First-principles data

compound; symmetry; system; theory; result
HfNbV2O8; C2/m; +2.4% biaxial strain in the (100) plane; DFT-PBE; magnetic moment 0.25 Bohr magnetons per atom
MoSe2; -; sheet; HSE06@PBE; calculated bandgap energy 2.07 eV